{"compound": "non-crystalline InGaZnO4 formed by cooling at 3 kelvin per picosecond", "system": "14 O atoms (those within 4 Å of the defect) at an O vacancy (charge +2; the missing O was bonded to 1 In, 1 Ga and 1 Zn; nearest metals Zn at 2.3 Å, Zn at 2.8 Å, Ga at 3.0 Å, Ga at 3.0 Å and In at 3.2 Å)", "method": "r²SCAN", "remark": "not checked against measurements; a learned potential made the glass; without the cell's charged background, about 0.2 eV higher per unit of positive charge", "mean initial-state O 1s binding-energy shift (relative to the same atoms without the defect) [eV]": 0.08}